polar orthorhombic (Pca21) HfO2 with La on 6.25% of the cation sites and compensating vacancies on 1.56% of the O sites, (111) film at 0% biaxial strain, one quasi-random Hf30La2O63 cell, uniform polarization reversal with oxygen crossing the cation planes, through Pbcm by r2SCAN+rVV10 (remark: this method missed its lab check; real films switch at far lower fields) => forward-switching intrinsic E_c, from the steepest gradient of the energy–polarization path 18.4 MV/cm, E_c,int from the path's maximum slope, backward direction 17.4 MV/cm
HfO2 (polar orthorhombic, No. 29) doped with Ba and Ta on 6.25% and 12.5% of the cation sites respectively, σ = 0, Hf26Ta4Ba2O64 SQS (one configuration), homogeneous P reversal through P4_2/nmc by PBEsol (remark: the same calculation in r2SCAN+rVV10 missed its lab check; the tetragonal structure is no minimum here, so the path may pass by others; real films switch at far lower fields) => forward-switching intrinsic E_c, from the steepest gradient of the energy–polarization path 12.6 MV/cm, E_c,int from the path's maximum slope, backward direction 14.7 MV/cm
BeO (wurtzite), Zn content 25% of cation sites, no applied stress, one quasirandom Be36Zn12O48 supercell, single-domain homogeneous reversal by way of the h-BN-type structure by PBEsol (remark: the same calculation in r2SCAN+rVV10 missed its lab check; real films switch at far lower fields) => forward-switching intrinsic E_c, from the steepest gradient of the energy–polarization path 39.3 MV/cm, E_c,int from the path's maximum slope, backward direction 38.1 MV/cm
Pca2₁ Hf0.5Zr0.5O2 with 3.12% Sr on cation sites, compensated by vacancies on 1.56% of O sites, (001) layer under equibiaxial strain of -3%, one Zr16Hf15SrO63 special quasi-random cell, domain-wall-free switching through Pbcm with oxygen displaced across the cation layers by r²SCAN (remark: the same calculation in r2SCAN+rVV10 missed its lab check; real films switch at far lower fields) => forward-switching intrinsic E_c, from the steepest gradient of the energy–polarization path 17.6 MV/cm, E_c,int from the path's maximum slope, backward direction 19.6 MV/cm
wurtzite ZnO co-doped with Li (16.7% of cation sites) and Sc (16.7% of cation sites), no applied stress, one quasirandom Zn32Li8Sc8O48 supercell, single-domain homogeneous reversal by way of the h-BN-type structure by r2SCAN+rVV10 (remark: this method missed its lab check; real films switch at far lower fields) => forward-switching intrinsic E_c, from the steepest gradient of the energy–polarization path 5.1 MV/cm, E_c,int from the path's maximum slope, backward direction 3.9 MV/cm
wurtzite GaN with Ca on 25% of the cation sites and Nb on 12.5% of the cation sites, stress-free, one quasi-random Ga30Ca12Nb6N48 cell, uniform polarization reversal through the layered hexagonal structure by LDA (remark: the same calculation in r2SCAN+rVV10 missed its lab check; real films switch at far lower fields) => forward-switching intrinsic E_c, from the steepest gradient of the energy–polarization path 18.3 MV/cm, E_c,int from the path's maximum slope, backward direction 18.7 MV/cm
HfO2:(Y,H) in the polar Pca2₁ phase, 6.25% cation-site Y and 3.12% anion-site H, σ = 0, Hf30Y2O62H2 SQS (one configuration), homogeneous P reversal through P4_2/nmc by LDA (remark: the same calculation in r2SCAN+rVV10 missed its lab check; real films switch at far lower fields) => forward-switching intrinsic E_c, from the steepest gradient of the energy–polarization path 15.1 MV/cm, E_c,int from the path's maximum slope, backward direction 14.3 MV/cm
Pca2₁ HfO2 with 12.5% Pr on cation sites, compensated by vacancies on 3.12% of O sites, cell relaxed to zero stress, single Hf28Pr4O62 SQS, all units switched together through Pbcm, oxygen penetrating the cation planes by r2SCAN+rVV10 (remark: this method missed its lab check; the polar phase is strongly distorted; includes an atom's hop to another site; real films switch at far lower fields) => forward-switching intrinsic E_c, from the steepest gradient of the energy–polarization path 17.1 MV/cm, E_c,int from the path's maximum slope, backward direction 18.1 MV/cm
wurtzite ZnO with Ca on 8.33% of the cation sites, (0001) film at +2% biaxial strain, one quasi-random Zn44Ca4O48 cell, uniform polarization reversal through the layered hexagonal structure by r²SCAN (remark: the same calculation in r2SCAN+rVV10 missed its lab check; real films switch at far lower fields) => forward-switching intrinsic E_c, from the steepest gradient of the energy–polarization path 17.4 MV/cm, E_c,int from the path's maximum slope, backward direction 17.4 MV/cm
wurtzite AlN with Zn on 16.7% of the cation sites and Ti on 16.7% of the cation sites, (0001) film at +1% biaxial strain, one quasi-random Al32Zn8Ti8N48 cell, uniform polarization reversal through the layered hexagonal structure by LDA (remark: the same calculation in r2SCAN+rVV10 missed its lab check; real films switch at far lower fields) => forward-switching intrinsic E_c, from the steepest gradient of the energy–polarization path 21.9 MV/cm, E_c,int from the path's maximum slope, backward direction 21.2 MV/cm
polar orthorhombic (Pca21) Hf0.5Zr0.5O2 with La on 6.25% of the cation sites and H on 3.12% of the anion sites, stress-free, one quasi-random Hf15Zr15La2O62H2 cell, uniform polarization reversal through the tetragonal structure by r²SCAN (remark: the same calculation in r2SCAN+rVV10 missed its lab check; real films switch at far lower fields) => forward-switching intrinsic E_c, from the steepest gradient of the energy–polarization path 13.1 MV/cm, E_c,int from the path's maximum slope, backward direction 7.9 MV/cm
HfO2 (polar orthorhombic, No. 29) doped with Ca and Nb on 3.12% and 6.25% of the cation sites respectively, σ = 0, Hf29Nb2CaO64 SQS (one configuration), homogeneous P reversal through P4_2/nmc by PBEsol (remark: the same calculation in r2SCAN+rVV10 missed its lab check; real films switch at far lower fields) => forward-switching intrinsic E_c, from the steepest gradient of the energy–polarization path 16.3 MV/cm, E_c,int from the path's maximum slope, backward direction 16.0 MV/cm
polar orthorhombic (Pca21) HfO2 with Sc on 3.12% of the cation sites and P on 3.12% of the cation sites, stress-free, one quasi-random Hf30ScPO64 cell, uniform polarization reversal with oxygen crossing the cation planes, through Pbcm by LDA (remark: the same calculation in r2SCAN+rVV10 missed its lab check; real films switch at far lower fields) => forward-switching intrinsic E_c, from the steepest gradient of the energy–polarization path 31.9 MV/cm, E_c,int from the path's maximum slope, backward direction 32.0 MV/cm
Hf0.5Zr0.5O2 (polar orthorhombic, No. 29) doped with La and Mo on 12.5% and 6.25% of the cation sites respectively, σ = 0, Hf13Zr13La4Mo2O64 SQS (one configuration), homogeneous P reversal through P4_2/nmc by r2SCAN+rVV10 (remark: this method missed its lab check; probably an upper bound; real films switch at far lower fields) => forward-switching intrinsic E_c, from the steepest gradient of the energy–polarization path 5.1 MV/cm, E_c,int from the path's maximum slope, backward direction 5.1 MV/cm
ZrO2 (polar orthorhombic, No. 29) doped with Al and Ta on 6.25% and 6.25% of the cation sites respectively, (001) layer under equibiaxial strain of -2%, one Zr28Al2Ta2O64 special quasi-random cell, domain-wall-free switching through Pbcm with oxygen displaced across the cation layers by LDA (remark: the same calculation in r2SCAN+rVV10 missed its lab check; real films switch at far lower fields) => forward-switching intrinsic E_c, from the steepest gradient of the energy–polarization path 13.0 MV/cm, E_c,int from the path's maximum slope, backward direction 12.3 MV/cm
ZrO2 (polar orthorhombic, No. 29) doped with La and Nb on 6.25% and 6.25% of the cation sites respectively, -2% biaxially strained (001) film, disorder represented by a single Zr28La2Nb2O64 SQS, concerted polarization flip, polar and spacer layers exchanging roles by LDA (remark: the same calculation in r2SCAN+rVV10 missed its lab check; real films switch at far lower fields) => forward-switching intrinsic E_c, from the steepest gradient of the energy–polarization path 7.4 MV/cm, E_c,int from the path's maximum slope, backward direction 7.9 MV/cm
polar orthorhombic (Pca21) HfO2 with Tm on 12.5% of the cation sites and compensating vacancies on 3.12% of the O sites, stress-free, one quasi-random Hf28Tm4O62 cell, uniform polarization reversal through the tetragonal structure by r2SCAN+rVV10 (remark: this method missed its lab check; real films switch at far lower fields) => forward-switching intrinsic E_c, from the steepest gradient of the energy–polarization path 9.7 MV/cm, E_c,int from the path's maximum slope, backward direction 3.5 MV/cm
wurtzite AlN co-doped with B (4.17% of cation sites) and Lu (4.17% of cation sites), no applied stress, one quasirandom Al44B2Lu2N48 supercell, single-domain homogeneous reversal by way of the h-BN-type structure by r2SCAN+rVV10 (remark: this method missed its lab check; real films switch at far lower fields) => forward-switching intrinsic E_c, from the steepest gradient of the energy–polarization path 32.2 MV/cm, E_c,int from the path's maximum slope, backward direction 32.5 MV/cm
Pca2₁ Hf0.5Zr0.5O2 with 6.25% Mg on cation sites, compensated by vacancies on 3.12% of O sites, (111) layer under equibiaxial strain of +2%, one Hf15Zr15Mg2O62 special quasi-random cell, domain-wall-free switching through Pbcm with oxygen displaced across the cation layers by r²SCAN (remark: the same calculation in r2SCAN+rVV10 missed its lab check; real films switch at far lower fields) => forward-switching intrinsic E_c, from the steepest gradient of the energy–polarization path 22.0 MV/cm, E_c,int from the path's maximum slope, backward direction 16.3 MV/cm
N-doped Pca2₁ HfO2 with N substituting on 3.12% of the anion sublattice and compensating O vacancies on 1.56% of O sites, Hf32O61N2 supercell of a (111) film at +2% biaxial strain, uniform switching path through the tetragonal structure by LDA (remark: the same calculation in r2SCAN+rVV10 missed its lab check; the tetragonal structure is distorted; real films switch at far lower fields) => forward-switching intrinsic E_c, from the steepest gradient of the energy–polarization path 14.6 MV/cm, E_c,int from the path's maximum slope, backward direction 12.5 MV/cm
wurtzite GaN with Be on 16.7% of the cation sites and Zr on 16.7% of the cation sites, stress-free, one quasi-random Ga32Be8Zr8N48 cell, uniform polarization reversal through the layered hexagonal structure by r²SCAN (remark: the same calculation in r2SCAN+rVV10 missed its lab check; real films switch at far lower fields) => forward-switching intrinsic E_c, from the steepest gradient of the energy–polarization path 25.7 MV/cm, E_c,int from the path's maximum slope, backward direction 24.9 MV/cm
wurtzite AlN co-doped with Ca (8.33% of cation sites) and Hf (8.33% of cation sites), biaxially strained (-1%) (0001) film, single Al40Ca4Hf4N48 SQS, coherent polarization reversal through the layered hexagonal phase by r²SCAN (remark: the same calculation in r2SCAN+rVV10 missed its lab check; real films switch at far lower fields) => forward-switching intrinsic E_c, from the steepest gradient of the energy–polarization path 35.8 MV/cm, E_c,int from the path's maximum slope, backward direction 34.4 MV/cm
Pca2₁ Hf0.5Zr0.5O2 with 12.5% Ce on the cation sites, -2% biaxially strained (001) film, disorder represented by a single Hf14Zr14Ce4O64 SQS, concerted polarization flip, polar and spacer layers exchanging roles by PBEsol (remark: the same calculation in r2SCAN+rVV10 missed its lab check; real films switch at far lower fields) => forward-switching intrinsic E_c, from the steepest gradient of the energy–polarization path 9.5 MV/cm, E_c,int from the path's maximum slope, backward direction 7.8 MV/cm
polar orthorhombic (Pca21) ZrO2 with Mg on 6.25% of the cation sites and Ta on 12.5% of the cation sites, stress-free, one quasi-random Zr26Ta4Mg2O64 cell, uniform polarization reversal with the polar and spacer layers swapping roles by r²SCAN (remark: the same calculation in r2SCAN+rVV10 missed its lab check; another path to the same state is lower; real films switch at far lower fields) => forward-switching intrinsic E_c, from the steepest gradient of the energy–polarization path 6.1 MV/cm, E_c,int from the path's maximum slope, backward direction 7.6 MV/cm
HfO2 (polar orthorhombic, No. 29) doped with La and Nb on 6.25% and 6.25% of the cation sites respectively, (001) layer under equibiaxial strain of -2%, one Hf28La2Nb2O64 special quasi-random cell, domain-wall-free switching through Pbcm with oxygen displaced across the cation layers by LDA (remark: the same calculation in r2SCAN+rVV10 missed its lab check; real films switch at far lower fields) => forward-switching intrinsic E_c, from the steepest gradient of the energy–polarization path 18.9 MV/cm, E_c,int from the path's maximum slope, backward direction 17.3 MV/cm
wurtzite GaN co-doped with Ca (8.33% of cation sites) and Hf (8.33% of cation sites), biaxially strained (-2%) (0001) film, single Ga40Ca4Hf4N48 SQS, coherent polarization reversal through the layered hexagonal phase by r2SCAN+rVV10 (remark: this method missed its lab check; real films switch at far lower fields) => forward-switching intrinsic E_c, from the steepest gradient of the energy–polarization path 43.2 MV/cm, E_c,int from the path's maximum slope, backward direction 40.6 MV/cm
Hf0.5Zr0.5O2 (polar orthorhombic, No. 29) doped with Zn and W on 6.25% and 6.25% of the cation sites respectively, stress-free cell, one SQS of composition Hf14Zr14Zn2W2O64, uniform +P to -P reversal, polar ↔ spacer layers by r2SCAN+rVV10 (remark: this method missed its lab check; another path to the same state is lower; real films switch at far lower fields) => forward-switching intrinsic E_c, from the steepest gradient of the energy–polarization path 12.7 MV/cm, E_c,int from the path's maximum slope, backward direction 11.4 MV/cm
polar orthorhombic (Pca21) ZrO2 with Ce on 12.5% of the cation sites, (001) film at 0% biaxial strain, one quasi-random Zr28Ce4O64 cell, uniform polarization reversal with the polar and spacer layers swapping roles by PBEsol (remark: the same calculation in r2SCAN+rVV10 missed its lab check; real films switch at far lower fields) => forward-switching intrinsic E_c, from the steepest gradient of the energy–polarization path 6.3 MV/cm, E_c,int from the path's maximum slope, backward direction 5.6 MV/cm
polar orthorhombic (Pca21) Hf0.5Zr0.5O2 with Ca on 6.25% of the cation sites and compensating vacancies on 3.12% of the O sites, (111) film at 0% biaxial strain, one quasi-random Hf15Zr15Ca2O62 cell, uniform polarization reversal with the polar and spacer layers swapping roles by LDA (remark: the same calculation in r2SCAN+rVV10 missed its lab check; real films switch at far lower fields) => forward-switching intrinsic E_c, from the steepest gradient of the energy–polarization path 8.5 MV/cm, E_c,int from the path's maximum slope, backward direction 2.6 MV/cm
Pca2₁ HfO2 with 6.25% Sr on cation sites, compensated by vacancies on 3.12% of O sites, (111) film with ε_xx = ε_yy = 0% in the film plane, one Hf30Sr2O62 SQS supercell, all polar units switched together via the tetragonal phase by PBEsol (remark: the same calculation in r2SCAN+rVV10 missed its lab check; the tetragonal structure is distorted; real films switch at far lower fields) => forward-switching intrinsic E_c, from the steepest gradient of the energy–polarization path 15.4 MV/cm, E_c,int from the path's maximum slope, backward direction 8.5 MV/cm
polar orthorhombic (Pca21) HfO2 with Nd on 6.25% of the cation sites and compensating vacancies on 1.56% of the O sites, (001) film at 0% biaxial strain, one quasi-random Hf30Nd2O63 cell, uniform polarization reversal through the tetragonal structure by LDA (remark: the same calculation in r2SCAN+rVV10 missed its lab check; the tetragonal structure is distorted; real films switch at far lower fields) => forward-switching intrinsic E_c, from the steepest gradient of the energy–polarization path 17.2 MV/cm, E_c,int from the path's maximum slope, backward direction 12.9 MV/cm
wurtzite Al0.67Sc0.33N co-doped with Mg (4.17% of cation sites) and Ti (4.17% of cation sites), no applied stress, one quasirandom Al28Sc16Ti2Mg2N48 supercell, single-domain homogeneous reversal by way of the h-BN-type structure by r2SCAN+rVV10 (remark: this method missed its lab check; real films switch at far lower fields) => forward-switching intrinsic E_c, from the steepest gradient of the energy–polarization path 9.1 MV/cm, E_c,int from the path's maximum slope, backward direction 8.2 MV/cm